Calculated properties

tetragonal ScHfN₂ (P4/mmm) / DFT (r2SCAN) / plasma frequency ω_p 6.78 eV / rms Fermi velocity ⟨v_F²⟩^(1/2) 9.81 ×10⁵ m/s / ρλ 10.8 ×10⁻¹⁶ Ω m² / minimum unscreened plasma frequency 6.71 eV / maximum plasma energy ħω_p 6.81 eV / figure of merit ρλ along the optimal transport axis 10.7 ×10⁻¹⁶ Ω m²
hexagonal LaSiB (P6̄m2) / DFT (r2SCAN) / E_f -0.63 eV per atom
monoclinic Ba₂CuAu₆Sn (C2/m) / DFT (r2SCAN) / per-atom electron population of the occupied Sn(5s) states 1.6 / Sn 5s-band center vs. E_F (occupied states) -7.94 eV / per-atom electron population of the occupied Sn(5p) states 3.3 / Sn 5p-band center vs. E_F (occupied states) -3.32 eV
tetragonal HfNbRu₂ (P4/mmm) / DFT (r2SCAN) / ratio of absorption cross-section to particle volume for a small sphere suspended in water at wavelengths of 400 to 700 nm 8.4 μm²/μm³ / ratio of absorption cross-section to particle volume for a small sphere suspended in water at wavelengths of 700 to 1350 nm 5.5 μm²/μm³
orthorhombic Ce₂W₂N₅H (Amm2) / DFT (r2SCAN) / Fermi-level DOS projected onto Ce 5d orbitals (per eV per Ce atom) 0.13 / Fermi-level DOS projected onto Ce 4f orbitals (per eV per Ce atom) 2.11 / Fermi-level DOS projected onto W 5d orbitals (per eV per W atom) 0.54 / Fermi-level DOS projected onto N 2p orbitals (per eV per N atom) 0.10 / Fermi-level DOS projected onto H 1s orbitals (per eV per H atom) 0.011
orthorhombic Ba₅PtAu₂O (Cmc2₁) / hybrid DFT (HSE06) / calculated E_gap 0.00 eV
Rb3K(O2)3 (C2/c) / DFT (r2SCAN) / electric field gradient V_zz at K 1.63 ×10²¹ V/m² / EFG asymmetry parameter η at the K site 0.48 / magnitude of the K quadrupole coupling constant 2.38 MHz / highest NQR transition frequency for K 1.24 MHz
RbLuBeS3 (Cmcm) / DFT (r2SCAN) / E_above_hull 19 meV per atom / cohesive energy (E_coh) 4.75 eV per atom / density 4.25 g/cc
CsRbRu2O8 (C2/m) / hybrid DFT (HSE06) / calculated E_gap 1.57 eV
Ti5Ta2Mo5 (C2/m) / DFT (r2SCAN) / electric field gradient V_zz at Ta 6.04 ×10²¹ V/m² / EFG asymmetry parameter η at the Ta site 0.28 / magnitude of the Ta quadrupole coupling constant 463 MHz / highest NQR transition frequency for Ta 98.5 MHz
monoclinic Tb(NO₃)₃ (P2₁/c) / r2SCAN+rVV10 / second-order elastic constant C44 8.1 GPa / second-order elastic constant C55 11.3 GPa / second-order elastic constant C66 15.8 GPa / second-order elastic constant C15 -4.4 GPa / second-order elastic constant C25 -3.8 GPa / second-order elastic constant C35 -6.0 GPa
monoclinic BaAg₂RuF₈ (P2/m) / DFT (r2SCAN) / second-order elastic constant C44 9.9 GPa / second-order elastic constant C55 11.2 GPa / second-order elastic constant C66 11.7 GPa / second-order elastic constant C15 -11.8 GPa / second-order elastic constant C25 -5.5 GPa / second-order elastic constant C35 -13.2 GPa
hexagonal YRhGe (P6̄2m) / DFT (r2SCAN) / density of states at the Fermi level 0.30 per eV per atom
Ca5Zn2Bi (I4/mcm) / DFT (r2SCAN) / magnitude of the Bi quadrupole coupling constant 82.4 MHz / highest NQR transition frequency for Bi 13.7 MHz
tetragonal MgMnPt₂ (P4/mmm) / DFT (r2SCAN) / density of states at the Fermi level 0.26 per eV per atom
orthorhombic Y₂FeRh₄B₄ (Fmmm) / DFT (r2SCAN) (remark: metallic, and in good metals electrons carry most of the heat) / bulk/shear modulus ratio 1.83 / longitudinal speed of sound 6.52 km s⁻¹ / transverse speed of sound 3.66 km s⁻¹ / average sound velocity 4.08 km s⁻¹ / Debye temperature T_D 517 K / minimum phonon thermal conductivity 1.4 W/m-K